First-principles data

Ba2LaCeTi2N6 in P21; DFT (r2SCAN); E$_{form}$ -1.6 eV/atom
TaMo3Si8 in P4/mmm; DFT (r2SCAN); incompressibility 210 GPa
hexagonal WVC$_2$ in P6$_3$/mmc; DFT (r2SCAN); crystallographic density D$_x$ 11.04 g/cm3; decomposition energy (negative if stable) 156 meV per atom; cohesion energy 7.20 eV/atom; D(E$_F$) 0.38 per eV per atom
Y3InS in Pnma, (103) surface; DFT (r2SCAN) (remark: on (103), with the saddle 0.08 eV below the gas); r2SCAN activation energy for H$_2$ dissociation from the gas phase 0 eV
rhombohedral CaSb$_2$Te$_4$ in R$\bar{3}$m; r2SCAN+rVV10; average volume per atom 33 A^3/atom
monoclinic V$_7$O$_8$ in Cm; r2SCAN+U; E$_{form}$ -2.2 eV/atom
orthorhombic La$_2$SrO$_4$ in Pnma; DFT (r2SCAN); modulus of rigidity (G) 43 GPa; modulus of elasticity 111 GPa
tetragonal NbAu$_2$AgTe$_4$ in P$\bar{4}$2m; hybrid DFT (HSE06); calculated VBM–CBM gap 1.5 eV